According to DFT (r2SCAN), polar orthorhombic (Pca21) Hf0.5Zr0.5O2 with Ba on 6.25% of the cation sites and compensating vacancies on 3.12% of the O sites (clamped to the polar phase's (001) plane at 0% biaxial strain, in its own lowest orientation, one quasi-random Hf15Zr15Ba2O62 cell) (remark: not checked against measurements) has a smallest of the three pseudocubic lattice parameters of 5.051 Å, a pseudocubic lattice parameter bpc, with apc ≤ bpc ≤ cpc of 5.138 Å and a longest pseudocubic axis of 5.313 Å. According to hybrid DFT (HSE06), the (F_O + F_O) complex in ordered Hf0.5Zr0.5O2 [Pc] (polar orthorhombic phase, Hf and Zr in alternate (001) planes, charge +1, spin 1/2, on the O site with 1 Hf and 2 Zr at a mean 2.11 Å and the O site with 2 Hf and 1 Zr at a mean 2.11 Å, about C1 symmetry, nucleus: O with 2 Zr at 2.13 to 2.14 Å and 2 Hf at 2.13 to 2.28 Å, 2.13 Å from the atom with the most spin) (remark: this charge is never the stable one) has a ¹⁷O principal hyperfine coupling constant (smallest in magnitude) of 3.73 MHz, a ¹⁷O principal hyperfine coupling constant (middle by magnitude) of 5.08 MHz, a principal component of A(¹⁷O) with the largest absolute value of -14.1 MHz and a core-polarisation term of the isotropic ¹⁷O HFCC of 3.30 MHz. According to BEEF-vdW on rev-vdW-DF2 geometries, an ordered monolayer of the phosphonic acid C12H27O3P (R-PO(OH)2 → RPO3* + H2, R = dodecyl) on pristine Al(111) (remark: not checked against measurements; a thicker slab binds a little more weakly; a small difference, which magnifies errors; at one density or more, the molecules pull a cation off the surface, and may etch it) has a grafting energy per additional molecule between grafting densities of 4.15 and 4.84 nm⁻² (negative = favourable) of -8.0 eV. At the RPBE ΔSCF on r2SCAN+rVV10 geometries level, a C atom (bonded to 3 H and C; one of 8 alike) of intact adsorbed Ti(OiPr)4 on pristine Mo(110) (surface coverage 0.65 nm⁻²) (remark: not checked against measurements) shows a core-level C 1s binding-energy shift (relative to C bonded to 3 H and C in gaseous Ti(OiPr)4, after adding the adsorbate-free surface's work function) of -0.41 eV. At the r2SCAN on r2SCAN+rVV10 geometries level, a C atom (in C12H10Co2O6; bonded to 3 C and Co) of reacted dicobalt hexacarbonyl tert-butylacetylene (rearranged) on bare (-111) surface of monoclinic HfO2 (surface coverage 0.76 nm⁻²) (remark: other products may be lower) shows a ground-state Bader charge of C of -0.11 e. According to HSE06 ΔSCF on r2SCAN geometries, the (Ga_Mg + Sc_Mg) complex in Mg1 O1 (charge 0, atom: O with 4 Mg at 1.90 to 2.15 Å, 1 Sc at 2.11 Å and 1 Ga at 2.47 Å, 2.1 Å from the defect) (remark: such values missed their lab check) has an O 1s BE shift vs. pristine crystal of -0.91 eV. According to DFT (r2SCAN), hydrogen-occupied oxygen vacancy (one H) in a-In-Si-Zn-O, metal atomic ratio In:Si:Zn = 3:1:2 (q = +1, H–In = 1.79 and 2.07 Å, nearest O at 2.55 Å from H) (remark: a learned potential made the glass; this method's wavenumbers just missed their lab check) has a largest harmonic wavenumber of the hydrogen vibrations of 1502 cm-1 and a net atomic charge of H from Bader analysis of -0.41 e. At the LAK on r2SCAN geometries level, an O atom (bonded to 3 Ga; 3.76 Å from the defect) at interstitial H (charge +1; as a hydroxyl; nearest metals Ga at 2.5 Å, Ga at 2.6 Å, In at 2.7 Å, Ga at 3.2 Å and Ga at 3.4 Å) in a-In-Ga-O (cation ratio In:Ga = 1:5) (remark: such values missed their lab check; a learned potential made the glass; includes a lasting rearrangement of the glass) shows a C_Q(¹⁷O) of 4.71 MHz. At the DFT (r2SCAN) level, an In atom (bonded to 6 O at 2.10 to 2.32 Å) in amorphous multicomponent oxide with In, Ga and Zn cations in a mole ratio of 1:4:1 (pristine, quenched model 4) (remark: such values missed their lab check, which had only other elements; a learned potential made the glass) shows a ¹¹⁵In quadrupolar coupling constant C_Q of 163 MHz and an EFG asymmetry parameter η of 0.43. According to hybrid DFT (HSE06), Ru_B in cubic BAs (remark: unreliable, as a larger cell changes the relaxation energy greatly) has a lattice reorganization energy λ (h⁺ capture, initial q = 0) of 0.28 eV. According to HISS, a near-interface V_Ge at SiO2/relaxed Si0.25Ge0.75(001) (d = 6.1 Å into Si0.25Ge0.75, interface 2, 3 Ge + 1 Si neighbours bonded to the site, EF at VBM of Si0.25Ge0.75, Ge reference) (remark: one site in one model; a nearby site is lower; a lower state of another sort isn't counted; not checked against measurements) has an E_f (q = -2) of 5.33 eV. According to r2SCAN+rVV10, dicobalt hexacarbonyl tert-butylacetylene adsorbed on bare Ti(0001) (coverage 0.84 per nm², intact) (remark: partly dissociated, with a bond stretched by over 18%; may include a change of the slab's magnetic state; the slab's magnetism is unchecked; the slab's magnetism is probably much exaggerated; at best metastable, as a reacted form is lower in r2SCAN+rVV10) has a shortest adsorbate–surface Co–Ti distance of 2.47 Å, a shortest adsorbate–surface C–Ti distance of 2.06 Å, a shortest adsorbate–surface O–Ti distance of 2.02 Å, a largest Δd(Co-C) on adsorption of 1.031 Å, a largest change in Co-Co bond length on adsorption of 0.347 Å and a largest Δd(C-O) on adsorption of 0.257 Å. According to DFT (r2SCAN), the (C_As + S_As) complex in As1 Ga1 (minimum-energy configuration at every charge state) has an Ω_rel at q = 0 of -29.8 Å³, a lower bound over defect orientations of the formation energy change per unit tensile biaxial strain in the (001) plane, defect charge 0 of 147 meV/%, an upper bound over defect orientations of the formation energy change per unit tensile biaxial strain in the (001) plane, defect charge 0 of 158 meV/%, a strain sensitivity of the defect formation energy under [110] uniaxial tensile stress, signed minimum over orientations (q = 0) of 64 meV/% and a maximum ∂E_form/∂ε over orientations, uniaxial tension along [110] with lateral relaxation, charge state 0 of 82 meV/%. At the G0W0@ωB97X-D3(BJ)//ωB97X-D3(BJ) level, gaseous GeOI2 (name: diiodooxogermanium) (remark: not checked against measurements) shows an ionisation energy of occupied level 10, counted from the highest, degenerate levels grouped of 22.1 eV, an ionisation energy of occupied level 11, counted from the highest, degenerate levels grouped of 22.7 eV and an ionisation energy of occupied level 12, counted from the highest, degenerate levels grouped of 28.0 eV. At the HSE06 on r2SCAN geometries level, an O atom (bonded to 2 In and 1 Ga; 2.92 Å from the defect) at an O vacancy holding one H (charge +1; as H on metal; the missing O was bonded to 2 In and 2 Ga; nearest metals Ga at 1.8 Å, Ga at 2.6 Å, In at 2.7 Å, Ga at 3.5 Å and Ga at 3.5 Å) in a-In-Ga-O (cation ratio In:Ga = 2:1) (remark: such values missed their lab check; a learned potential made the glass; includes a lasting rearrangement of the glass) shows a C_Q(¹⁷O) of 5.74 MHz. According to DFT (r2SCAN), an O atom (bonded to 2 In and 1 Ga at 1.82 to 2.11 Å) in a-In-Ga-O (cation ratio In:Ga = 1:1) (pristine, quenched model 7) (remark: such values missed their lab check; a learned potential made the glass) has a C_Q(¹⁷O) of 5.67 MHz and an EFG asymmetry parameter η of 0.47.